Simulation summary

Crystal	Theory	Remark	Net spin moment (charge +1) [μB]	Distance from the C atom to its nearest neighbour, Mo (charge +1) [Å]	Bader charge of the C atom (charge +1) [e]	Net spin moment (charge 0) [μB]	Distance from the C atom to its nearest neighbour, Mo (charge 0) [Å]	Bader charge of the C atom (charge 0) [e]
C_Te defect in a free-standing 2H-MoTe$_{2}$ monolayer	HSE06	such sites, shapes and spins missed their lab check	1	1.98	-1.05	0.0	2.03	-1.02